Simulation summary

Q: What does DFT (r2SCAN) give for ordered Mg0.5Zn0.5S (#160)?
A: The electric field gradient V_zz at Mg is 0.072 ×10²¹ V/m², the Mg quadrupolar asymmetry parameter η_Q is 0.00, the magnitude of C_Q(Mg) is 0.347 MHz, the maximum magnesium nuclear quadrupole resonance (NQR) frequency is 0.104 MHz, the electric field gradient V_zz at Zn is -0.52 ×10²¹ V/m² and the Zn quadrupolar asymmetry parameter η_Q is 0.00.